Simulation summary

crystal; symmetry; theory; theoretical largest energy gap near the Fermi level [eV]; theoretical E_gap (HOMO-LUMO) [eV]; observed
GeS2; No. 122; HISS; 4.301; 4.301; GeS2 (amorphous): optical gap 3.2 eV (298 K, approximate)